Simulation summary

Compound, Symmetry, Method, Remark, Energy of mixing from Si6C5Ge and Si6C5Sn in the Pmm2 structure [meV/atom]
C₁₀GeSi₁₂Sn, "Amm2, #38", LDA, doubtful: it includes the strain energy of another functional's geometry, 3.155